Calculated properties

Crystal, Symmetry, Case, Functional, Result
titania, P3₁21, "(0001) in-plane biaxial strain of +3.6%, no out-of-plane cell relaxation", PBEsol, energy difference ΔE with respect to the unstrained lattice 24.32 meV per atom; ⟨σ_∥⟩ (tension positive) 5.579 GPa
lanthanum hexaboride, Pm-3m, under uniaxial strain of -1.5% in the [001] direction, PET-OMat-S (machine-learned potential), energy difference ΔE with respect to the unstrained lattice 3.235 meV per atom; axial stress under uniaxial loading (tensile positive) -6.965 GPa